DFT results

| formula | space group | system | theory | remark | result |
|---|---|---|---|---|---|
| rhombohedral NbLa2MgO6 | R-3 | (11-20) slab, 5.7 Å thick film | r2SCAN+rVV10 | doubtful: it includes the strain energy of another functional's geometry | surface energy per unit area 1.29 J/m2 |
| K2MnGeF6 | R-3 | - | PBEsol+DMFT | - | largest paramagnetic-state d-shell local moment at long times 4.902 Bohr magnetons; max. d-shell μ_inst 4.912 Bohr magnetons |
| tetragonal MgC2 (magnesium acetylide) | P4_2/mnm | Au substitutional on Mg, 12.5% Au doping | HSE06 hybrid DFT | doubtful | calculated max. energy gap near EF 0.983 eV |
| hexagonal Au5Y3 | P-62m | - | OFR2 | - | volume 21.5 Å³ per atom |
| trigonal Nb4Ta3N7 | P3m1 | - | DFT (PBEsol) | - | E_form -1.33 eV per atom |
| monoclinic Si7C3Ge4 | Cm | neutral vacant Si site (site 7 of 7), 42-atom supercell | r2SCAN meta-GGA | - | max. displacement of host atoms 0.458 Å |
| Pd2GeO6 | C2/m | sheet, 3 layers | rVV10 | - | electron effective mass m* 1.02 m_e |
| orthorhombic CoIr2Mo | Cmcm | Ni substitutional on Co, substitution level 1/8 | r2SCAN+rVV10 | - | DOS within ~0.4 eV of EF 0.818 states/eV per atom |